{"formula": "TaW3S8", "sg": "P-6m2", "xc": "rev-vdW-DF2", "formation energy [eV per atom]": -1.01}
{"formula": "B2 RhAl", "xc": "LDA", "calculated band gap [eV]": 0.00}
{"formula": "CaGe2S3", "sg": "I4/mmm", "xc": "r2SCAN", "volume [Å³ per atom]": 21.1}
{"formula": "KBaAs", "sg": "P-62m", "case": "at the lattice parameters of KBaSb", "xc": "r2SCAN", "mean distance to the nearest neighbour [Å]": 3.517, "mean distance from the As site to its 9 nearest neighbours [Å]": 3.625}
{"formula": "In4Al3NAs6", "sg": "R3m", "case": "at the lattice parameters of Ga4Al3NAs6", "xc": "PBEsol", "calculated band gap [eV]": 0.00}
{"formula": "Hg3Sn2Se5", "sg": "I4/mmm", "xc": "LDA", "calculated band gap [eV]": 0.00}
{"formula": "Zn2CrO4", "sg": "C2/c", "case": "at the lattice parameters of Zn2WO4", "xc": "r2SCAN", "mean electron effective mass [electron masses]": 1.27}
{"formula": "In2Ga3P4Sb", "sg": "Cm", "case": "+2.4% axial strain along [010] at fixed cross-section", "xc": "r2SCAN", "hole mass (harmonic mean over directions) [m_e]": 0.162, "energy relative to the unstrained cell [meV/atom]": 5.281, "uniaxial stress, positive in tension [GPa]": 2.992}
{"formula": "PdAuAg2Sn6", "sg": "P2", "case": "[100] axis strained uniaxially by -0.8%", "xc": "r2SCAN", "volume [Å³ per atom]": 23.4}
{"formula": "CaAg2S2", "sg": "P-3m1", "xc": "PBEsol", "volume [Å³ per atom]": 19.8}
{"formula": "C5H3ClN2O2", "sg": "P1", "case": "under 4 GPa pressure", "xc": "DD-r2SCANH+SOC", "onset of strong absorption (10 per μm) [eV]": 4.727, "reflectance at 589 nm [%]": 10.07, "refractive index at 589 nm": 1.930, "extinction coefficient at 589 nm": 0.000, "refractive index at 193 nm": 2.067, "extinction coefficient at 193 nm": 0.533}
{"formula": "HfPdCu", "sg": "I4mm", "xc": "PBEsol", "elastic Debye temperature [K]": 299.2}
{"formula": "EuMg5", "sg": "C2/m", "xc": "HSE12s", "density of states within about 0.2 eV of the Fermi level [states/eV per atom]": 0.442, "spin polarisation near the Fermi level [%]": 11.40, "largest spin moment on one atom [μB]": 7.164, "energy relative to the P6/mmm structure [meV/atom]": 74.57}
{"formula": "HfRuRhIn", "sg": "P-43m", "xc": "r2SCAN", "formation energy [eV per atom]": -0.76}
{"formula": "Mg2HgZnS4", "sg": "R3m", "case": "R3m atomic arrangement with 30% mixed pairs", "xc": "PET-OMat-S (machine-learned potential)", "energy relative to the R3m order with 20% unlike pairs [meV/atom]": 0.009}
{"formula": "Fr3CsBrCl3", "sg": "Amm2", "xc": "mBEEF", "remark": "doubtful", "hole mass (harmonic mean over directions) [m_e]": 2.320}